## BaCrNiAs<sub>2</sub> (I-4m2), at 16 GPa
PBEsol+DMFT results
long-time d-shell moment in the paramagnet (maximum over sites): 1.463 Bohr magnetons
maximum short-time (τ = 0) d-shell moment: 2.467 Bohr magnetons
quasi-particle mass in units of the bare band mass: 2.541